Calculated properties

Q: What does HSE06+SOC give for Ca3HfZr2N6 (space group C2/m)?
A: The undoped Seebeck coefficient along the best-conducting direction at 900 K is -226 μV/K, the Seebeck coeff. (intrinsic, 2nd most conductive direction, 900 K) is -222 μV/K and the thermoelectric power of the undoped crystal along its least conducting principal axis at 900 K is -512 μV/K.